DFT results

Hf2ZrSiC4(11-20) (P3m1), 3.5-Å-thick slab
functional: r²SCAN
electron affinity (EA): 2.51 eV

BiAlO3, (100) thin film, film thickness ~8 Å, plane indexed on the ordered lattice
functional: r²SCAN
electron affinity (EA): 2.95 eV

Sb2S3 (P2_1/c), freestanding sheet, 4 layers thick
functional: r2SCAN+rVV10+SOC
electron affinity (EA): 3.92 eV

Sc2InAlN4 (P4mm), (110) surface, 4.5 Å film
functional: r²SCAN
electron affinity (EA): 2.27 eV

CaYO2Cl (C2/m), (010) surface, 3.9 Å film
functional: HSE
electron affinity (EA): 1.63 eV

BaSr2O3(100) (Immm), 7.4-Å-thick slab
functional: HISS
electron affinity (EA): 0.85 eV

CdZn2STe2 (I-4m2), (100) surface, 6.3 Å film
functional: HSE
electron affinity (EA): 3.67 eV

Cd3Zn3S4Se2 (C2), (100) surface, 12.1 Å film
functional: HSE
electron affinity (EA): 3.83 eV

LaAuO (R-3m), (11-20) surface, 6.1 Å film
functional: r²SCAN
electron affinity (EA): 2.40 eV

fluorite CaF2(311), 9.8-Å-thick slab
functional: r²SCAN
electron affinity (EA): 1.09 eV

LaYO2Te(100) (I4mm), 8.0-Å-thick slab
functional: HSE
electron affinity (EA): 1.31 eV

Sn3Se3S, neutral Sn-on-Se antisite (2-fold site) in a sheet, 28-atom cell
functional: HSE
remark: doubtful
electron affinity (EA): 4.12 eV

InAlSb2(100) (P-4m2), 6.7-Å-thick slab
functional: HSE
electron affinity (EA): 4.51 eV

YAgSe2 (P-421m), (001) surface, 4.3 Å film
functional: HSE
electron affinity (EA): 3.24 eV

Ag2TeS2Se (Cmc21), (010) surface, 4.2 Å film
functional: r²SCAN
electron affinity (EA): 4.03 eV

YBiO3(0001) (R-3), 19.7-Å-thick slab
functional: r²SCAN
electron affinity (EA): 3.54 eV

TiTe4 (P4/mcc), (110) surface, 9.1 Å film
functional: r2SCAN+SOC
electron affinity (EA): 4.65 eV

InClBr2 (C2), sheet, 1 layer
functional: HSEsol
electron affinity (EA): 3.95 eV

AuAsTe(010) (Cm), 6.0-Å-thick slab
functional: r²SCAN
electron affinity (EA): 4.94 eV

TeAsCl, neutral chlorine monovacancy (V_Cl) in a sheet, 36-site supercell
functional: SCAN+rVV10
remark: doubtful
electron affinity (EA): 5.45 eV

NaLi4NBr2 (R-3m), (11-20) surface, 3.8 Å film
functional: r²SCAN
electron affinity (EA): 1.76 eV

PbSnS2, (10-10) film, about 8 Å thick ({211} on the underlying cubic axes)
functional: r²SCAN
electron affinity (EA): 3.94 eV

Al2BP3(100) (Imm2), 5.4-Å-thick slab
functional: r2SCAN+D3(BJ)
electron affinity (EA): 5.13 eV

BaAu2SiSe4 (I222), (001) surface, 12.4 Å film
functional: PBEsol+D3(BJ)
electron affinity (EA): 3.92 eV

Cd3HgS2Te2(11-20) (P3m1), 10.9-Å-thick slab
functional: AM05
electron affinity (EA): 3.99 eV

Sr2Sb2Te (I4/mmm), (100) surface, 4.3 Å film
functional: r2SCAN+SOC
electron affinity (EA): 3.14 eV

InGaSe2 (Pmm2), sheet, 1 layer
functional: HSE06+D3
electron affinity (EA): 3.85 eV

Mg2MnSe3 (Imm2), (100) surface, 8.4 Å film
functional: HSE12
remark: not the ground state
electron affinity (EA): 3.08 eV

CsScMnBr6(11-20) (P312), 10.2-Å-thick slab
functional: HSE
electron affinity (EA): 3.04 eV

In4GaAs5(11-20) (R3m), 8.5-Å-thick slab
functional: HSE
electron affinity (EA): 3.78 eV

Hg2SiS4(101) (I-42m), 5.0-Å-thick slab
functional: r²SCAN
electron affinity (EA): 4.04 eV

BeHgZnTe3(010) (Imm2), 4.3-Å-thick slab
functional: MS1
electron affinity (EA): 3.35 eV